[r²SCAN] RbAs [P2_12_12_1]: modulus of rigidity = 8 GPa, elastic modulus (E) = 20 GPa
[r²SCAN] Sc4Pt3Zn [R-3m]: modulus of rigidity = 32 GPa, elastic modulus (E) = 88 GPa
[r²SCAN] Y2Pd4Zn3 [Cmce], (131) surface: WF = 4.06 eV
[HSEsol] Cs16Ag8Sc7SbBr48 [Fm-3m]: calculated bandgap energy = 3.05 eV